Simulation summary

Task: estimate the HISS result for an O vacancy decorated with 2 F near the interface of amorphous SiO2 on amorphous InGaZnO4 (model no. 2) (depth in a-SiO2 = 1.7 Å, relative to interface 1) (remark: one site in one model; includes a wider rearrangement of the stack; not checked against measurements).
Answer: energy change on passivation, atoms exchanged with F2 molecules, Fermi level at midgap of amorphous InGaZnO4 (negative if exothermic) -8.56 eV and energy of the passivation reaction with 2 HF that releases H2 (negative = exothermic), EF at midgap of amorphous InGaZnO4 -2.48 eV